Task: estimate the r2SCAN+U+rVV10 result for MnSb2F8 (C2/m).
Answer: ΔE$_f$ -2.6 eV per atom

Q: What does r²SCAN give for HfMo2Ga2 (P4/mbm)?
A: The 5d-projected local density of states at the Fermi level per eV per hafnium atom is 0.36, the 4d-projected local density of states at the Fermi level per eV per molybdenum atom is 0.67, the 4s-projected local density of states at the Fermi level per eV per gallium atom is 0.003 and the 4p-projected local density of states at the Fermi level per eV per gallium atom is 0.036.

Task: estimate the r2SCAN+U shifted to the HSE06 gap result for BaMnFeF7 (P21/c).
Answer: optical absorption edge at 1 μm⁻¹ (direct transitions only) 2.87 eV, calculated optical absorption onset relative to E$_g$ 0.01 eV, optical absorption edge at 10 μm⁻¹ (direct transitions only) 2.92 eV, 589 nm absorption coefficient due to k-conserving transitions 0.00 per μm and ideal PCE at 0.5 μm absorber thickness (direct transitions only) 4.6 %

Q: What does r²SCAN give for BaMgAu$_2$Al (I$\bar{4}$m2)?
A: The ΔE$_f$ is -0.7 eV per atom.

Task: estimate the r²SCAN result for La$_2$MnNi$_9$ (P4/mmm).
Answer: average atomic basin volume of lanthanum from Bader analysis 17.8 Å³, average atomic basin volume of manganese from Bader analysis 10.6 Å³ and average atomic basin volume of nickel from Bader analysis 13.3 Å³

Task: estimate the r²SCAN result for Y$_2$Au$_3$Zn (Fmmm).
Answer: V/N 21 Å³/atom

Task: estimate the r²SCAN result for Mg$_3$Rh$_4$Ga (R$\bar{3}$m).
Answer: reflectivity for light of wavelength 450 nm 50 %, reflectivity for light of wavelength 550 nm 51 %, reflectivity for light of wavelength 633 nm 53 % and reflectivity for light of wavelength 650 nm 53 %

Task: estimate the r²SCAN result for CsSc$_2$F$_7$ (Cmmm).
Answer: Cs-site V$_{zz}$ -10.1 ×10²¹ V/m², cesium electric field gradient (EFG) asymmetry parameter 0.91, magnitude of C$_Q$(Cs) 0.834 MHz, highest nuclear quadrupole resonance frequency of cesium 0.163 MHz, Sc-site V$_{zz}$ -2.50 ×10²¹ V/m² and scandium electric field gradient (EFG) asymmetry parameter 0.04